{"formula": "LiTiP2O7", "sg": "P21", "case": "As substituting for P (site 2 of 2), 1 in 8", "xc": "HSE06", "remark": "doubtful", "calculated largest gap near EF [eV]": 2.074}
{"formula": "hexagonal GaMgZn(112̄0)", "sg": "P6̄m2, #187", "case": "8.7 Å film", "xc": "r2SCAN", "remark": "doubtful", "average DOS within approximately ±0.2 eV of the Fermi level [states/eV per atom]": 0.413}
{"formula": "orthorhombic GeNi(001)", "case": "11.5 Å film", "xc": "PBEsol", "work function φ [eV]": 4.46}
{"formula": "monoclinic Ga₂MgPt₂", "sg": "Cm, #8", "xc": "PBEsol", "average DOS within approximately ±0.4 eV of the Fermi level [states/eV per atom]": 0.338, "energy relative to the composition-weighted average of Pt₂Mg₃ and Pt₂Ga₃ in their P3̄m1 forms [meV atom⁻¹]": -55.89}
{"formula": "tetragonal BGe₂Ru₂Sr", "sg": "P4/mmm, #123", "xc": "r2SCAN", "lattice constant a [Å]": 4.178, "c [Å]": 5.684}
{"formula": "Li3BiO4", "sg": "P2/c", "case": "neutral Li vacancy (site 2 of 3), 32-atom cell", "xc": "r2SCAN", "average displacement of first-nearest-neighbor atoms away from the defect site [Å]": 0.114, "largest atomic shift in the host crystal [Å]": 0.261}
{"formula": "orthorhombic CsTe", "sg": "Pbam, #55", "case": "P_Te center, 1 in 16", "xc": "PBEsol", "net spin magnetisation per cell [μ_B]": 1, "largest local magnetic moment (spin contribution) [μ_B]": 0.363}
{"formula": "akimotoite (MgO₃Si)", "case": "Au_Si center, 1 in 8", "xc": "r2SCAN+D3(BJ)-ATM", "net spin magnetisation per cell [μ_B]": 1, "largest local magnetic moment (spin contribution) [μ_B]": 0.382}
{"formula": "orthorhombic PtV₂", "sg": "Fmmm, #69", "xc": "MEAM (force field)", "remark": "without LO-TO splitting", "highest-frequency Γ mode without LO–TO splitting [cm-1]": 355}
{"formula": "monoclinic GeO₅SrZr", "sg": "C2/c, #15", "case": "Sn_Zr center, 1 in 4", "xc": "r2SCAN+rVV10", "calculated largest gap near EF [eV]": 4.348, "calculated energy gap between occupied and unoccupied states [eV]": 4.348}
{"formula": "rhombohedral In₂ScSe₄", "sg": "R3̄m, #166", "case": "two-dimensional crystal, 1 layer", "xc": "BEEF-vdW", "average DOS within approximately ±0.2 eV of the Fermi level [states/eV per atom]": 0.620}
{"formula": "RbHgBiBr6", "sg": "P312", "case": "(11-20) surface, 3.7 Å film", "xc": "HSEsol", "VBM depth below vacuum [eV]": 7.02}
{"formula": "rhombohedral GeMn₂Ni₃", "sg": "R3̄m, #166", "case": "neutral V_Ge center, 24-atom cell, from the pure elements", "xc": "HSE06", "remark": "doubtful: it includes the strain energy of another functional's geometry", "ΔEf [eV]": 2.19}
{"formula": "tetragonal As₃GaLa₂Pd₄", "sg": "P4̄m2, #115", "case": "neutral Ga_La center, 30-atom cell", "xc": "HSE06", "average DOS within approximately ±0.4 eV of the Fermi level [states/eV per atom]": 0.382}
{"formula": "hexagonal AlAsCaO(112̄0)", "sg": "P6₃mc, #186", "case": "3.9 Å film", "xc": "r2SCAN+D3(BJ)", "VBM depth below vacuum [eV]": 4.98}
{"formula": "rhombohedral Cr₂MnO₆Sn", "sg": "R3, #146", "case": "Fe_Mn center, 1 in 4", "xc": "PBEsol", "net spin magnetisation per cell [μ_B]": 4.999, "largest local magnetic moment (spin contribution) [μ_B]": 4.058}
{"formula": "cubic In₃Te₄", "sg": "P4̄3m, #215", "case": "Bi_In center, 1 in 12", "xc": "PBEsol", "substitutional energy [eV]": 0.66}
{"formula": "trigonal I₂La₂Pb", "sg": "P3̄m1, #164", "case": "neutral V_I center, 35-atom cell, from the pure elements", "xc": "rev-vdW-DF2", "remark": "doubtful: it includes the strain energy of another functional's geometry", "ΔEf [eV]": 3.41}
{"formula": "HfVBr6", "sg": "P-31m", "xc": "r2SCAN+D3(BJ)", "lattice constant a [Å]": 6.618, "c [Å]": 6.362}
{"formula": "tetragonal Ga₄In₄Mg(001)", "sg": "I4/mmm, #139", "case": "7.1 Å film", "xc": "GAM", "remark": "doubtful: it includes the strain energy of another functional's geometry", "surface energy [J m⁻²]": 0.38}
{"formula": "hexagonal Ca₃Ga₃PtSn₂(101̄0)", "sg": "P6̄2m, #189", "case": "18.7 Å film", "xc": "v2-sregTM", "average DOS within approximately ±0.2 eV of the Fermi level [states/eV per atom]": 0.475}
{"formula": "monoclinic ordered Sc₀.₅In₀.₅N", "sg": "C2/c, #15", "case": "neutral Nᵢ center, 32-atom cell", "xc": "LDA", "net spin magnetisation per cell [μ_B]": 1, "largest local magnetic moment (spin contribution) [μ_B]": 0.295}
{"formula": "monoclinic Pt₂S₃Se₃Ti", "sg": "Cm, #8", "case": "neutral Se_Pt center (next to 3 S and 3 Se), 27-atom cell, from the pure elements", "xc": "optB88-vdW", "remark": "doubtful: it includes the strain energy of another functional's geometry", "ΔEf [eV]": 1.76}
{"formula": "orthorhombic AsCa₂H", "sg": "Cmcm, #63", "case": "neutral V_H center, 32-atom cell, from the pure elements", "xc": "r2SCAN", "ΔEf [eV]": 1.34}
{"formula": "LuH2O2Cl", "sg": "P21/m", "case": "(010) surface, 5.2 Å film", "xc": "r2SCAN+D3(BJ)+SOC", "conduction band minimum below the vacuum level [eV]": 2.70}
{"formula": "RuI3", "sg": "R-3", "case": "sheet, 1 layer", "xc": "TM", "remark": "doubtful: it includes the strain energy of another functional's geometry", "ΔHf [eV/atom]": -0.29}
{"formula": "orthorhombic CoGeHf(001)", "sg": "Pnma, #62", "case": "3.6 Å film", "xc": "HSE06", "remark": "doubtful: it includes the strain energy of another functional's geometry", "surface energy [J m⁻²]": 2.37}
{"formula": "orthorhombic B₄Mo₃", "sg": "Immm, #71", "xc": "optPBE-vdW", "average DOS within approximately ±0.4 eV of the Fermi level [states/eV per atom]": 0.424}
{"formula": "tetragonal Au₁₂InPd₃", "sg": "P4/mmm, #123", "case": "neutral V_Pd center (site 1 of 2), 32-atom cell, from the pure elements", "xc": "MS1", "remark": "doubtful: it includes the strain energy of another functional's geometry", "ΔEf [eV]": 0.83}
{"formula": "monoclinic Se₄Zr₃(001)", "sg": "C2/m, #12", "case": "11.8 Å film", "xc": "PBEsol", "surface energy [J m⁻²]": 1.27}
{"formula": "Nb4BSi", "sg": "P4/mcc", "case": "(101) surface, 7.6 Å film", "xc": "PBEsol", "work function φ [eV]": 3.70}
{"formula": "tetragonal Ag₂Ba₃Mg(110)", "sg": "P4/mmm, #123", "case": "5.7 Å film", "xc": "PBEsol", "calculated energy band gap [eV]": 0.00}